## TiVRuC (space group P-3m1)
MACE-MPA-0 (machine-learned potential) results
shear modulus (Hill average): 67.90 GPa
Young's modulus (Hill average): 184.6 GPa
elastic constant C11: 343.9 GPa
elastic constant C12: 161.8 GPa
elastic constant C13: 144.4 GPa
elastic constant C33: 373.9 GPa

## Mg2CdZn2Se5 (space group R3m), +1% biaxial strain in the (0001) plane
DFT-r2SCAN results
strain normal to the (0001) plane: -0.716 %

## Na2PbHgCl6 (space group R3), +1.5% [1-100] uniaxial strain, lateral dimensions fixed
DFT-PBEsol results
static dielectric constant: 13.0

## NbMoS3Se (space group P3m1)
HSE06+D3(BJ) results
lowest optical phonon at the zone centre (negative if imaginary): 34.38 cm⁻¹